{"compound": "model of the native oxide film on cobalt, wurtzite CoO(0001) with bridging OH at a surface density of 5.7 nm⁻²", "system": "reaction Ru(EtCp)2 → C14H17Ru* + H* (by C-H scission, and then H2O leaves to the gas; Ru(EtCp)2 = bis(ethylcyclopentadienyl)ruthenium) at a full inhibitor layer of 3-hexyne (bound by hexyne + H* → C6H11*; 2.8 per nm²), 1.40 nm² cell, gas at 10 Pa", "method": "transition-state theory on rev-vdW-DF2//r2SCAN+rVV10", "remark": "not checked against measurements; from a constrained structure, not a true saddle; the highest top is that of the by-product's leaving; the true top may be higher; this method nearly closes the oxide's gap; with estimated vibrations", "Arrhenius activation energy of the reaction from the adsorbed state (250 °C) [eV]": 2.58, "log10 of the rate constant of the reaction from the adsorbed state in s⁻¹ (250 °C)": -11.7, "log10 of the reaction probability per collision (250 °C)": -25.4}
{"compound": "non-crystalline Si3N4 with 4.3 surface NH2 and 4.3 surface NH per square nanometer", "system": "reaction N-H* + Hf(NMe2)4 → N-Hf(NMe2)3* + HNMe2 (Hf(NMe2)4 = tetrakis(dimethylamido)hafnium) at a full inhibitor layer of phenol (bound by phenol → C6H5O* + H*; 1.7 per nm²), less one molecule per cell,, 1.16 nm² cell, gas at 10 Pa", "method": "transition-state theory on ωB97M-V//r2SCAN+rVV10", "remark": "not checked against measurements; its edge-sharing tetrahedra may be unusually reactive; one patch of a glass that a learned potential made; the slab has a lower form; with estimated vibrations", "Arrhenius activation energy of the reaction from the adsorbed state (250 °C) [eV]": 0.39, "log10 of the rate constant of the reaction from the adsorbed state in s⁻¹ (250 °C)": 9.3, "log10 of the reverse rate constant in s⁻¹ (250 °C)": 7.4, "log10 of the reaction probability per collision (250 °C)": -2.0}
{"compound": "AlN(0001), with NH2 on three in four of the top Al atoms and NH3 on the rest, carrying the product of N-H* + Ru(dmpd)2 → N-Ru(dmpd)* + Hdmpd", "system": "reaction Ru(dmpd)* + H2 → RuH* + Hdmpd, 1.00 nm² cell, gas at 10 Pa", "method": "transition-state theory on HSE06-D3(BJ)//r2SCAN+rVV10", "remark": "not checked against measurements; the polar slab has an unscreened field; the precursor's own reaction is doubtful; the reference surface relaxed to a lower form; the saddle may be that of another motion", "Arrhenius activation energy of the reaction from the adsorbed state (250 °C) [eV]": 1.34, "log10 of the rate constant of the reaction from the adsorbed state in s⁻¹ (250 °C)": -0.4, "log10 of the reverse rate constant in s⁻¹ (250 °C)": 7.2, "log10 of the forward rate per site in s⁻¹, ignoring the reverse reaction (250 °C)": -7.1}
{"compound": "amorphous HfO2 with 6.7 OH per nm²", "system": "reaction O-H* + HfI4 → O-HfI3* + HI at a full inhibitor layer of (dimethylamino)trimethylsilane (bound by SiMe3(NMe2) + H* → SiC3H9* + C2H7N; 2.5 per nm²), less one molecule per cell,, 1.19 nm² cell, gas at 10 Pa", "method": "transition-state theory on r2SCAN+rVV10", "remark": "not checked against measurements; a higher saddle may lie on the way; a lower path may exist; from a constrained structure, not a true saddle; one patch of a glass that a learned potential made; the rate leaves out the wait in a deeper state, so may be far too fast; the top may be a constrained point on the way into the layer; with estimated vibrations", "Arrhenius activation energy of the reaction from the adsorbed state (250 °C) [eV]": 1.00, "log10 of the prefactor of the reaction from the adsorbed state in s⁻¹ (250 °C)": 12.8, "log10 of the rate constant of the reaction from the adsorbed state in s⁻¹ (250 °C)": 3.2}
{"compound": "clean W(110)", "system": "reaction ZrCp(NMe2)3 → C11H22N3Zr* + H* (by C-H scission; ZrCp(NMe2)3 = (cyclopentadienyl)tris(dimethylamido)zirconium) at a full inhibitor layer of butanethiol (bound by BuSH → C4H9S* + ½ H2; 6.1 per nm²), 1.48 nm² cell, gas at 10 Pa", "method": "transition-state theory on optB88-vdW//r2SCAN+rVV10", "remark": "not checked against measurements; from a constrained structure, not a true saddle; with estimated vibrations", "Arrhenius activation energy of the reaction from the adsorbed state (250 °C) [eV]": 6.88, "log10 of the rate constant of the reaction from the adsorbed state in s⁻¹ (250 °C)": -58.3, "log10 of the reaction probability per collision (250 °C)": -71.8}
{"compound": "pristine TiN(100)", "system": "reaction [C3H4F3S]* + Ru(EtCp)2 → EtCp* + [C3H4F3S]Ru(EtCp) (Ru(EtCp)2 = bis(ethylcyclopentadienyl)ruthenium) at a full inhibitor layer of CF3C2H4SH (bound by CF3C2H4SH → C3H4SF3* + ½ H2; 5.6 per nm²), less one molecule per cell,, 1.78 nm² cell, gas at 10 Pa", "method": "transition-state theory on r2SCAN+rVV10", "remark": "not checked against measurements; from a constrained structure, not a true saddle; with estimated vibrations", "Arrhenius activation energy of the reaction from the adsorbed state (250 °C) [eV]": 5.88, "log10 of the prefactor of the reaction from the adsorbed state in s⁻¹ (250 °C)": 13.5, "log10 of the rate constant of the reaction from the adsorbed state in s⁻¹ (250 °C)": -43.1, "log10 of the reaction probability per collision (250 °C)": -55.6}
{"compound": "amorphous SiO2 with 4.1 OH per nm²", "system": "reaction O-H* + Ir(MeCp)(chd) → O-Ir(chd)* + MeCpH (Ir(MeCp)(chd) = (1,3-cyclohexadiene)(methylcyclopentadienyl)iridium) at a full inhibitor layer of (dimethylamino)trimethylsilane (bound by SiMe3(NMe2) + H* → SiC3H9* + C2H7N; 2.8 per nm²), less one molecule per cell,, 1.45 nm² cell, gas at 10 Pa", "method": "transition-state theory on r2SCAN+rVV10", "remark": "not checked against measurements; one patch of a glass that a learned potential made; the slab has a lower form; with estimated vibrations", "Arrhenius activation energy of the reaction from the adsorbed state (250 °C) [eV]": 1.85, "log10 of the prefactor of the reaction from the adsorbed state in s⁻¹ (250 °C)": 13.5, "log10 of the rate constant of the reaction from the adsorbed state in s⁻¹ (250 °C)": -4.3, "log10 of the reverse rate constant in s⁻¹ (250 °C)": 8.4, "log10 of the reaction probability per collision (250 °C)": -16.8}
{"compound": "distorted cubic TaN(100), bare", "system": "reaction Hf(NMe2)4 → C8H23HfN4* + H* (by C-H scission, on the surface's metal atoms; Hf(NMe2)4 = tetrakis(dimethylamido)hafnium) at a full inhibitor layer of (dimethylamino)trimethylsilane (bound by SiMe3(NMe2) → SiC5H14N* + ½ H2; 1.9 per nm²), less one molecule per cell,, 1.54 nm² cell, gas at 10 Pa", "method": "transition-state theory on optB88-vdW//r2SCAN+rVV10", "remark": "not checked against measurements; its electronic state is in doubt; the ideal slab's distortion is peculiar to this cell; with estimated vibrations", "Arrhenius activation energy of the reaction from the adsorbed state (250 °C) [eV]": 1.23, "log10 of the rate constant of the reaction from the adsorbed state in s⁻¹ (250 °C)": 1.2, "log10 of the reaction probability per collision (250 °C)": -10.3}
{"compound": "clean Ru(0001)", "system": "reaction [C2H3O2]* + Ru(acac)2(CO)2 → [C2H3O2]Ru(acac)2(CO)* + CO (Ru(acac)2(CO)2 = bis(acetylacetonato)dicarbonylruthenium) at a full inhibitor layer of acetic acid (bound by AcOH → C2H3O2* + ½ H2; 7.6 per nm²), less one molecule per cell,, 1.57 nm² cell, gas at 10 Pa", "method": "transition-state theory on r2SCAN+rVV10", "remark": "not checked against measurements; an unconfirmed saddle; the top may be a constrained point on the way into the layer; with estimated vibrations", "Arrhenius activation energy of the reaction from the adsorbed state (250 °C) [eV]": 2.93, "log10 of the prefactor of the reaction from the adsorbed state in s⁻¹ (250 °C)": 11.4, "log10 of the rate constant of the reaction from the adsorbed state in s⁻¹ (250 °C)": -16.8, "log10 of the reverse rate constant in s⁻¹ (250 °C)": 2.9, "log10 of the reaction probability per collision (250 °C)": -27.5}
{"compound": "clean Cu(111)", "system": "reaction [C8H17O3P]H* + HfCp(NMe2)3 → [C8H17O3P]Hf(C5H5)(NMe2)2* + HNMe2 (HfCp(NMe2)3 = (cyclopentadienyl)tris(dimethylamido)hafnium) at a full inhibitor layer of octylphosphonic acid (bound by OctPO3H2 → PC8H18O3* + ½ H2; 5.4 per nm²), less one molecule per cell,, 1.48 nm² cell, gas at 10 Pa", "method": "transition-state theory on r2SCAN+rVV10", "remark": "not checked against measurements; a structure isn't fully relaxed; from a constrained structure, not a true saddle; the reference layer relaxed to a lower form; the top may be a constrained point on the way into the layer; with estimated vibrations", "Arrhenius activation energy of the reaction from the adsorbed state (250 °C) [eV]": 3.63, "log10 of the prefactor of the reaction from the adsorbed state in s⁻¹ (250 °C)": 12.7, "log10 of the rate constant of the reaction from the adsorbed state in s⁻¹ (250 °C)": -22.2, "log10 of the reaction probability per collision (250 °C)": -36.6}
{"compound": "NH2- and H-passivated Si(100)-(2×1) with one of each on every dimer and the NH2 groups lined up on a single side of the row", "system": "reaction N-H* + MoOCl4 → N-MoOCl3* + HCl, 1.18 nm² cell, gas at 10 Pa", "method": "transition-state theory on HSE06-D3(BJ)//r2SCAN+rVV10", "remark": "r2SCAN+rVV10 missed its lab check on sticking probabilities; an electron probably moves on adsorption; the path was followed in a higher electronic state", "Arrhenius activation energy of the reaction from the adsorbed state (250 °C) [eV]": 0.80, "log10 of the rate constant of the reaction from the adsorbed state in s⁻¹ (250 °C)": 3.7}
{"compound": "rutile SnO2(110), hydroxylated (terminal OH: 4.7 nm⁻², bridging OH: 4.7 nm⁻²)", "system": "reaction O-[C3H9Si]* + HfCl4 → O-HfCl3* + [C3H9Si]Cl at a full inhibitor layer of (dimethylamino)trimethylsilane (bound by SiMe3(NMe2) + H* → SiC3H9* + C2H7N; 2.3 per nm²), 1.29 nm² cell, gas at 10 Pa", "method": "transition-state theory on r2SCAN+rVV10", "remark": "not checked against measurements; from a constrained structure, not a true saddle; sensitive to the slab's thickness; the top may be a constrained point on the way into the layer; with estimated vibrations", "Arrhenius activation energy of the reaction from the adsorbed state (250 °C) [eV]": 1.16, "log10 of the prefactor of the reaction from the adsorbed state in s⁻¹ (250 °C)": 11.6, "log10 of the rate constant of the reaction from the adsorbed state in s⁻¹ (250 °C)": 0.4, "log10 of the reverse rate constant in s⁻¹ (250 °C)": 1.4, "log10 of the reaction probability per collision (250 °C)": -14.1}
{"compound": "amorphous Al2O3 with 7.2 OH per nm², carrying the product of O-H* + Ru(acac)2(CO)2 → O-Ru(acac)(CO)2* + Hacac", "system": "reaction Ru(acac)(CO)2* + H2 → RuH(CO)2* + Hacac, 2.22 nm² cell, gas at 10 Pa", "method": "transition-state theory on rev-vdW-DF2//r2SCAN+rVV10", "remark": "not checked against measurements; one patch of a glass that a learned potential made; the slab has a lower form", "Arrhenius activation energy of the reaction from the adsorbed state (250 °C) [eV]": 0.86, "log10 of the rate constant of the reaction from the adsorbed state in s⁻¹ (250 °C)": 4.5, "log10 of the reverse rate constant in s⁻¹ (250 °C)": 6.1, "Arrhenius activation energy of desorption of the gaseous product (250 °C) [eV]": 0.77, "log10 of the rate constant of desorption of the gaseous product in s⁻¹ (250 °C)": 11.1, "log10 of the reaction probability per collision (250 °C)": -5.8}